DFT results

| formula | symmetry | system | theory | result |
|---|---|---|---|---|
| TlInS | Cmcm | -0.8% (001) biaxial strain | hybrid DFT (HSE06) | volume 28.7 Å³ per atom |
| Ga2AlBP4 | Amm2 | uniaxial strain ε = -4.5% along [010] | DFT (r2SCAN) | lowest optical phonon at the zone centre (negative if imaginary) 83.33 cm⁻¹ |
| MgCdGe2As4 | I-4 | - | DFT (r2SCAN) | mean electron effective mass 0.06 electron masses |
| Hf2Ti2SSe7 | P3m1 | +1% (0001) biaxial strain | HSE06+D3(BJ) | calculated band gap 0.28 eV |